LaAgGa6 (P4/mmm, #123), point defect V_{La}^×, 32-site supercell, all Δμ = 0 relative to the elemental phases by DFT (PBEsol) → formation energy 3.8 eV
Ir3CuAl4 (P4/mmm, #123), point defect N_{i}^×, 32-site supercell, all Δμ = 0 relative to the elemental phases by PET-OMAD-S (machine-learned potential) → formation energy 0.5 eV
BaLaTi2O6 (P4/mmm), neutral Ti vacancy, 30-atom cell, from the pure elements by hybrid DFT (HSE06) (remark: doubtful: it includes the strain energy of another functional's geometry) → formation energy 6.3 eV
Cs2LiCoC6N6 (Fm-3m, #225), point defect V_{Cs}^×, 32-site supercell, all Δμ = 0 relative to the elemental phases by DFT-LDA (remark: doubtful: it includes the strain energy of another functional's geometry) → formation energy 5.8 eV
SrCu (Pnma), neutral Sr interstitial, 32-atom cell, Sr-rich by DFT-LDA (remark: doubtful: it includes the strain energy of another functional's geometry) → formation energy 1.0 eV
NiAgCu6 (Pm, #6), point defect V_{Ag}^×, 32-site supercell, all Δμ = 0 relative to the elemental phases by DFT (PBEsol) → formation energy 0.7 eV
RbMgIrCl6 (P312, #149), point defect F_{i}^×, 27-site supercell, all Δμ = 0 relative to the elemental phases by DFT (r2SCAN) → formation energy -1.4 eV
Ti6AuAs2 (P31m), neutral C interstitial, 27-atom cell, from the pure elements by DFT (r2SCAN) → formation energy 0.8 eV
MgAu2Sn (P4/mmm, #123), point defect B_{i}^×, 32-site supercell, all Δμ = 0 relative to the elemental phases by r2SCAN+rVV10+SOC (remark: doubtful: it includes the strain energy of another functional's geometry) → formation energy 2.0 eV
MnNiCl6 (P-31m, #162), point defect Cl_{i}^×, 24-site supercell, all Δμ = 0 relative to the elemental phases by DFT-LDA (remark: doubtful: it includes the strain energy of another functional's geometry) → formation energy 0.5 eV
NbMo3SSe7 (P3m1, #156), point defect V_{Mo}^× (site 2 of 3), 36-site supercell, all Δμ = 0 relative to the elemental phases by PET-OMat-S (machine-learned potential) (remark: doubtful: it includes the strain energy of another functional's geometry) → formation energy 5.0 eV
In2Au4SbBi (I4/mmm, #139), point defect V_{In}^×, 32-site supercell, all Δμ = 0 relative to the elemental phases by DFT (r2SCAN) → formation energy 1.2 eV
TaNbRu4Co2 (P4/mmm, #123), point defect Ta_{Nb}^×, 32-site supercell, all Δμ = 0 relative to the elemental phases by DFT (r2SCAN) → formation energy -0.2 eV
NbWSi3C5 (P3m1, #156), point defect V_{Nb}^×, 40-site supercell, all Δμ = 0 relative to the elemental phases by DFT-LDA (remark: doubtful: it includes the strain energy of another functional's geometry) → formation energy 4.1 eV
Mg4Ta3TiN8 (R-3m, #166), point defect V_{Mg}^× (site 1 of 2), 32-site supercell, all Δμ = 0 relative to the elemental phases by DFT (PBEsol) → formation energy 2.1 eV
CaSb (P-62m, #189), point defect Ca_{i}^×, Sb-rich limit, 36-atom supercell by hybrid DFT (HSE06) (remark: doubtful: it includes the strain energy of another functional's geometry) → formation energy 1.7 eV